Simulation summary

Formula	Space group	System	Method	Remark	Surface energy [J/m2]
(110) Co3 Fe2 Pt5 surface	#123	3.8-Å-thick slab	EAM (force field)	-	2.70
(311) tellurium surface	#221	9.5-Å-thick slab	r²SCAN	-	0.21
(010) Mo3 Ta3 W2 surface	#71	4.5-Å-thick slab	PET-OMAD-S (machine-learned potential)	-	3.01
FeSn4	P4/mcc	(101) surface, 4.2 Å film	GGA-PBEsol	-	0.66
(100) Hf1 O6 Pb2 Ru1 surface	#87	11.3-Å-thick slab	GGA-PBEsol	-	1.22
Sc5SiS5	C2/m	(100) surface, 5.5 Å film	HSE	doubtful: it includes the strain energy of another functional's geometry	1.64
(101) In2 Ir1 surface	#140	8.5-Å-thick slab	r2SCAN+rVV10	-	1.13
YAg2In	Fm-3m	(110) surface, 7.3 Å film	HSE	doubtful: it includes the strain energy of another functional's geometry	1.08
(11$\bar{2}$0) Co1 Ni1 Pd2 surface	#160	5.3-Å-thick slab	GGA-PBEsol	-	2.09
(110) Fe5 O8 surface	#12	4.8-Å-thick slab	HSE	doubtful: it includes the strain energy of another functional's geometry	0.64
Pb3Se2Te	P2/m	(110) surface, 11.4 Å film	LDA	doubtful: it includes the strain energy of another functional's geometry	0.59
(110) Ba1 Mg3 surface	#225	22.0-Å-thick slab	LDA	doubtful: it includes the strain energy of another functional's geometry	0.62
CsAuSe3	C2/c	(100) surface, 9.1 Å film	GGA-PBEsol	-	0.21
(0001) Al3 Mo2 V2 surface	#166	18.4-Å-thick slab	HSE	doubtful: it includes the strain energy of another functional's geometry	2.32
(010) As3 Cu1 Ge2 surface	#44	17.7-Å-thick slab	WC	doubtful: it includes the strain energy of another functional's geometry	0.71
(110) Al1 Cu1 Nb1 Ni1 surface	#216	4.2-Å-thick slab	HSE12	doubtful: it includes the strain energy of another functional's geometry	1.96
(101) Ni2 Si3 Ti1 surface	#139	3.7-Å-thick slab	r2SCAN+rVV10	doubtful: it includes the strain energy of another functional's geometry	2.18
(0001) Ni1 Pd3 surface	#194	6.6-Å-thick slab	EAM (force field)	-	1.53
(010) Ba1 Cd2 Cs2 O4 surface	#12	7.9-Å-thick slab	r²SCAN	-	0.47
(101) Co1 Ni5 surface	#123	9.5-Å-thick slab	r²SCAN	-	2.48
(110) Ge1 Pt1 Ru3 Si3 surface	#99	10.6-Å-thick slab	r2SCAN+SOC	doubtful: it includes the strain energy of another functional's geometry	0.87
CeSn	P63/mmc	(10-10) surface, 7.5 Å film	r²SCAN	-	0.71
CdZn2O3	Cc	(010) surface, 5.0 Å film	r2SCAN+D4	-	1.21
(100) Ga3 Y4 Zn1 surface	#44	6.0-Å-thick slab	r²SCAN	-	1.29
Pd5Sn	C2/m	(100) surface, 16.5 Å film	OFR2	doubtful: it includes the strain energy of another functional's geometry	1.67
(10$\bar{1}$1) Cu1 Pt2 surface	#166	11.6-Å-thick slab	HSE	doubtful: it includes the strain energy of another functional's geometry	1.60
(100) Ag3 Pt1 surface	#139	4.0-Å-thick slab	MACE-MPA-0 (machine-learned potential)	-	0.97
(100) Al1 Ca1 Ga3 surface	#107	10.8-Å-thick slab	r2SCAN+SOC	doubtful: it includes the strain energy of another functional's geometry	0.75
(11$\bar{2}$0) K1 Rh1 Se2 surface	#160	5.7-Å-thick slab	r²SCAN	-	0.71
L12 Fe3Ni	Pm-3m	(111) surface, 8.0 Å film	GGA-PBEsol	-	2.57
(100) Fr2 I4 Sn1 surface	#139	9.2-Å-thick slab	HSE	-	0.07
(101) Pt5 Rh4 Zn1 surface	#123	5.4-Å-thick slab	BEEF-vdW	doubtful: it includes the strain energy of another functional's geometry	1.81